Calculated properties

When three-step thermal CoSi ALD (Co(iPr-dad)2 → Si2Cl6 → H2) on the (100) face of CoSi terminated by both Co and Si (doses: 10 Pa for 2 s then 100 Pa for 10 s then 100 Pa for 10 s, with 5 s purges, iPr-dad: 1,4-diisopropyl-1,4-diazabutadiene) is calculated with a mean-field microkinetic model on r2SCAN+rVV10//rev-vdW-DF2 (worse than guessing on published processes) (remark: this model missed its lab check; the model has no sink for the precursor's carbon, so any that stays limits growth; some by-products' volatility is assumed; the slab's lower magnetic state isn't used; no growth of CoSi, with solid Si3N4 favoured; that may be false, as this functional puts deposition too far uphill; the amount may depend on the film's assumed reach), the net Si deposition per ALD cycle at 100 °C is 0.018 atoms/nm². When thermal ALD of ZrSi2 on Si-terminated ZrSi2(021) (axes c < a < b) from Zr(N(CH3)2)3Cp, then SiH4 (doses: 10 Pa for 2 s then 100 Pa for 10 s, with 5 s purges) is calculated with a mean-field microkinetic model on optB88-vdW//rev-vdW-DF2 (worse than guessing on published processes) (remark: this model missed its lab check; the model has no sink for the precursor's carbon, so any that stays limits growth; no growth of ZrSi2, with solid SiC favoured; that may be false, as this functional puts deposition too far uphill), the net Si deposition per ALD cycle at 200 °C is 0.00 atoms/nm², the net Zr deposition per ALD cycle at 200 °C is 0.00 atoms/nm², the net Si deposition per ALD cycle at 300 °C is 0.00 atoms/nm², the net Zr deposition per ALD cycle at 300 °C is 0.00 atoms/nm², the net Si deposition per ALD cycle at 400 °C is 0.015 atoms/nm² and the net Zr deposition per ALD cycle at 400 °C is 0.0077 atoms/nm². We ran a mean-field microkinetic model on rev-vdW-DF2 (worse than guessing on published processes) on thermal ALD of TiSi2 on Si/Ti-terminated C54-TiSi2(131) (axes a < b < c) from Ti(N(CH3)2)2Cl2, then SiH3N(CH3)2 (doses: 10 Pa for 2 s then 100 Pa for 10 s, with 5 s purges) (remark: this model missed its lab check; growth from the precursor alone may be false; the model has no sink for the precursor's carbon, so any that stays limits growth; saturation is unsure, as dense layers rebuild the surface; no growth of TiSi2, with solid C favoured; that may be false, as this functional puts deposition too far uphill; not yet steady) and found that its net Si deposition per ALD cycle at 400 °C is 0.025 atoms/nm² and its net Ti deposition per ALD cycle at 400 °C is 0.013 atoms/nm². When thermal ALD of Ti5Si3 on Si/Ti-terminated Ti5Si3(0001) from Ti(N(CH3)2)4, then SiH3N(CH3)2 (doses: 10 Pa for 2 s then 100 Pa for 10 s, with 5 s purges) is calculated with a mean-field microkinetic model on r2SCAN+rVV10//rev-vdW-DF2 (worse than guessing on published processes) (remark: this model missed its lab check; the model has no sink for the precursor's carbon, so any that stays limits growth; no growth of Ti5Si3, with solid Si3N4 favoured; that may be false, as this functional puts deposition too far uphill), the net Si deposition per ALD cycle at 300 °C is 0.00 atoms/nm², the net Ti deposition per ALD cycle at 300 °C is 0.00 atoms/nm², the net Si deposition per ALD cycle at 400 °C is 0.00 atoms/nm² and the net Ti deposition per ALD cycle at 400 °C is 0.00 atoms/nm².